Calculated properties

* bare (110)-oriented molybdenum surface, ordered monolayer of the alkyne C14H26 (R-C≡CH → RCC* + ½ H2, R = dodecyl), 3.58 molecules per nm², 1 per cell: optB88-vdW on rev-vdW-DF2 geometries (remark: this kind of calculation missed its lab check; such changes were mostly too negative; noisy by about 0.05 eV) change in work function on coating -0.82 eV
* interstitial Ru in amorphous W36Si14N50, relaxed from the largest voids, mean over sites: RPBE on r2SCAN geometries (remark: not checked against measurements; a learned potential made the glass; the glass settled further at some sites) solution energy (against bulk Ru) 1.01 eV
* a-InGaZnO4 model prepared by cooling at 270 K/ps, Ga atom (neighbours O at 1.81, 1.85 and 1.92 Å; nearest metal Ga at 3.10 Å; 1.89 Å from the defect) with the most spin in its sphere at an O vacancy (charge +1; the missing O was bonded to 1 In, 1 Ga and 2 Zn; nearest metals Ga at 1.9 Å, In at 2.2 Å, Zn at 2.4 Å, Zn at 2.6 Å and Ga at 3.4 Å): LAK on r2SCAN geometries (remark: not checked against measurements; a learned potential made the glass; the isotropic part lacks core polarization; this form is never the stable one in HSE06) isotropic ⁶⁹Ga hyperfine coupling 2145 MHz, principal ⁶⁹Ga hyperfine value (smallest in size) 2074 MHz, principal ⁶⁹Ga hyperfine value (middle in size) 2076 MHz, principal ⁶⁹Ga hyperfine value (largest in size) 2286 MHz
* wurtzite BeO (space group P63mc), P on O's site, charge -1, no free-carrier scattering, 1e20 defects/cm³: PBEsol (partly with r2SCAN force constants) + T-matrix and Boltzmann transport (remark: the same calculation in r2SCAN missed its lab check on dopants that give free carriers; the defect's scattering is probably a little low; the change in the bonds probably reaches beyond the atoms calculated) lattice thermal conductivity at 300 K (perpendicular to c) 175 W/(m K), lattice thermal conductivity at 300 K (along c) 189 W/(m K)
* α-Al2O3, Si interstitial (Si_i), in the lowest form on its migration path: GGA-PBEsol (remark: depends on the cell's size; a rival form or path lies close; not checked against measurements) lowest principal value of the elastic dipole (positive if it expands the crystal) (charge +4, Fermi level at the valence band top) 6.8 eV, middle principal value of the elastic dipole (positive if it expands the crystal) (charge +4, Fermi level at the valence band top) 6.8 eV, highest principal value of the elastic dipole (positive if it expands the crystal) (charge +4, Fermi level at the valence band top) 53.0 eV
* hydroxyl-covered monoclinic HfO2(-111) with OH densities of 2.3 nm⁻² (terminal) and 2.3 nm⁻² (bridging), Cl atom (in Cl3Hf; bonded to Hf, and to Hf of the surface; Cl-Hf 2.50 Å, Cl-surface Hf 2.69 Å) of the adsorbed product of the step O-H* + HfCl4 → O-HfCl3* + HCl, coverage 0.76 per nm²: PBEsol ΔSCF on r2SCAN+rVV10 geometries (remark: not checked against measurements; the product may have lower forms) core-level Cl 2p3/2 binding-energy shift (relative to Cl bonded to Hf in gaseous HfCl4) -2.21 eV
* amorphous oxide with a metal composition of In:Ga:Zn = 3:1:2, Zn atom (neighbours O at 1.86, 1.91 and 1.97 Å; nearest metal Zn at 2.72 Å; 2.33 Å from the defect) at an O vacancy (charge +2; the missing O was bonded to 1 In, 1 Ga and 2 Zn; nearest metals Zn at 2.0 Å, Zn at 2.3 Å, In at 2.6 Å, Ga at 2.6 Å and In at 3.3 Å): r2SCAN ΔSCF (remark: not checked against measurements; a learned potential made the glass; without the cell's charged background, about 0.2 eV higher per unit of positive charge) core-level Zn 2p binding-energy shift (relative to its element's mean in the defect-free film) 0.95 eV
* the reaction Zn(acac)* → Zn* + acac* on Cu(111), acac: acetylacetonate: harmonic transition-state theory on optB88-vdW//rev-vdW-DF2 (remark: the same calculation in rev-vdW-DF2 missed its lab check on barriers) log10 of the forward rate constant in s⁻¹ (200 °C) 4.7, log10 of the forward rate constant in s⁻¹ (300 °C) 6.2, log10 of the forward rate constant in s⁻¹ (400 °C) 7.2, log10 of the backward rate constant in s⁻¹ (300 °C, per site at unit coverages) 12.4